First-principles data

We ran HSE06 on r2SCAN+rVV10 geometries on Lu-substituted Pbca Hf0.5Zr0.5O2 (antipolar orthorhombic), Lu/(all cations) = 6.25%, compensating O vacancy site fraction = 1.56% (clamped to the polar phase's (001) plane at -2% biaxial strain, in its own lowest orientation, one quasi-random Hf15Zr15Lu2O63 cell) (remark: not checked against measurements) and found that its highest filled level relative to the polar Pca21 film's (aligned at the anions) is -0.15 eV and its lowest empty level relative to the polar Pca21 film's (aligned at the anions) is -0.01 eV.
We ran HSE06 on r2SCAN+rVV10 geometries on polar orthorhombic (Pca21) Hf0.5Zr0.5O2 with La on 12.5% of the cation sites and compensating vacancies on 3.12% of the O sites (clamped to the polar phase's (111) plane at +2% biaxial strain, in its own lowest orientation, one quasi-random Hf14Zr14La4O62 cell) (remark: not checked against measurements; the polar phase is strongly distorted; the best-oriented polar phase is strongly distorted) and found that its highest filled level relative to the polar Pca21 film's (aligned at the anions) is 0.00 eV and its lowest empty level relative to the polar Pca21 film's (aligned at the anions) is 0.04 eV.
We ran HSE06 on r2SCAN+rVV10 geometries on polar orthorhombic (Pca21) HfO2 with La on 6.25% of the cation sites and compensating vacancies on 1.56% of the O sites (clamped to the polar phase's (001) plane at +1% biaxial strain, in its own lowest orientation, one quasi-random Hf30La2O63 cell) (remark: not checked against measurements) and found that its highest filled level relative to the polar Pca21 film's (aligned at the anions) is 0.00 eV and its lowest empty level relative to the polar Pca21 film's (aligned at the anions) is 0.04 eV.
We ran HSE06 on r2SCAN+rVV10 geometries on orthorhombic Pbcn HfO2 (clamped to the polar phase's (101) plane at +3% biaxial strain, in its own lowest orientation) (remark: not checked against measurements) and found that its highest filled level relative to the polar Pca21 film's (aligned at the anions) is -0.46 eV and its lowest empty level relative to the polar Pca21 film's (aligned at the anions) is 0.16 eV.
We ran HSE06 on r2SCAN+rVV10 geometries on ZrO2 in the antipolar orthorhombic phase, space group Pbca (No. 61) (clamped to the polar phase's (011) plane at +3% biaxial strain, in its own lowest orientation) (remark: not checked against measurements) and found that its highest filled level relative to the polar Pca21 film's (aligned at the anions) is -0.04 eV and its lowest empty level relative to the polar Pca21 film's (aligned at the anions) is -0.25 eV.
When polar orthorhombic (Pca21) HfO2 with Sr on 6.25% of the cation sites and compensating vacancies on 3.12% of the O sites (clamped to the polar phase's (111) plane at +2% biaxial strain, in its own lowest orientation, one quasi-random Hf30Sr2O62 cell) is calculated with HSE06 on r2SCAN+rVV10 geometries (remark: not checked against measurements; the polar phase is strongly distorted; the best-oriented polar phase is strongly distorted), the highest filled level relative to the polar Pca21 film's (aligned at the anions) is 0.00 eV and the lowest empty level relative to the polar Pca21 film's (aligned at the anions) is 0.00 eV.
When P42/nmc tetragonal HfO2, Sc on 6.25% of cation sites, compensating O vacancies on 1.56% of O sites (clamped to the polar phase's (111) plane at +2% biaxial strain, in its own lowest orientation, one quasi-random Hf30Sc2O63 cell) is calculated with HSE06 on r2SCAN+rVV10 geometries (remark: not checked against measurements; the tetragonal cell is distorted, and is tetragonal only on average), the highest filled level relative to the polar Pca21 film's (aligned at the anions) is -0.02 eV and the lowest empty level relative to the polar Pca21 film's (aligned at the anions) is 0.51 eV.
We ran HSE06 on r2SCAN+rVV10 geometries on polar orthorhombic (Pca21) ZrO2 with Al on 12.5% of the cation sites and compensating vacancies on 3.12% of the O sites (clamped to the polar phase's (111) plane at +2% biaxial strain, in its own lowest orientation, one quasi-random Zr28Al4O62 cell) (remark: not checked against measurements; the polar phase is strongly distorted; the best-oriented polar phase is strongly distorted) and found that its highest filled level relative to the polar Pca21 film's (aligned at the anions) is 0.04 eV and its lowest empty level relative to the polar Pca21 film's (aligned at the anions) is -0.03 eV.
We ran HSE06 on r2SCAN+rVV10 geometries on Ce-doped antipolar orthorhombic Pbca ZrO2 with 12.5% of the cation sites occupied by Ce (clamped to the polar phase's (111) plane at -2% biaxial strain, in its own lowest orientation, one quasi-random Zr28Ce4O64 cell) (remark: not checked against measurements) and found that its highest filled level relative to the polar Pca21 film's (aligned at the anions) is -0.12 eV and its lowest empty level relative to the polar Pca21 film's (aligned at the anions) is -0.02 eV.
When polar orthorhombic (Pca21) ZrO2 with Ca on 6.25% of the cation sites and compensating vacancies on 3.12% of the O sites (clamped to the polar phase's (111) plane at 0% biaxial strain, in its own lowest orientation, one quasi-random Zr30Ca2O62 cell) is calculated with HSE06 on r2SCAN+rVV10 geometries (remark: not checked against measurements; the polar phase is strongly distorted; the best-oriented polar phase is strongly distorted), the highest filled level relative to the polar Pca21 film's (aligned at the anions) is 0.00 eV and the lowest empty level relative to the polar Pca21 film's (aligned at the anions) is 0.00 eV.
When monoclinic P21/c ZrO2 co-doped with Al (6.25%) and Ta (6.25%) on the cation sublattice (clamped to the polar phase's (001) plane at 0% biaxial strain, in its own lowest orientation, one quasi-random Zr28Al2Ta2O64 cell) is calculated with HSE06 on r2SCAN+rVV10 geometries (remark: not checked against measurements), the highest filled level relative to the polar Pca21 film's (aligned at the anions) is -0.05 eV and the lowest empty level relative to the polar Pca21 film's (aligned at the anions) is -0.23 eV.
When Ga-substituted Pbca ZrO2 (antipolar orthorhombic), Ga/(all cations) = 6.25%, compensating O vacancy site fraction = 1.56% (clamped to the polar phase's (111) plane at +2% biaxial strain, in its own lowest orientation, one quasi-random Zr30Ga2O63 cell) is calculated with HSE06 on r2SCAN+rVV10 geometries (remark: not checked against measurements), the highest filled level relative to the polar Pca21 film's (aligned at the anions) is -0.05 eV and the lowest empty level relative to the polar Pca21 film's (aligned at the anions) is 0.13 eV.